Computed values

Calculations on the transition state for diffusion of Si into the Rh(110) surface (1.6 Si atoms/nm², between its most stable site on the surface and that 2.15 to 4.3 Å deep) with rev-vdW-DF2 (remark: a whole plane shifted sideways, so it may depend on the slab's size; the saddle leads to a state with a displaced host atom) yield a vibrational frequency of Si in the fixed host (lower of two modes across the path) of 385 cm⁻¹ and a vibrational frequency of Si in the fixed host (higher of two modes across the path) of 459 cm⁻¹.
With rev-vdW-DF2, we obtain for atomic Si on the Pd(111) surface (1.7 Si atoms/nm², most stable site) a vibrational frequency of Si in the fixed host (lowest of three modes) of 218 cm⁻¹, a vibrational frequency of Si in the fixed host (middle of three modes) of 220 cm⁻¹ and a vibrational frequency of Si in the fixed host (highest of three modes) of 333 cm⁻¹.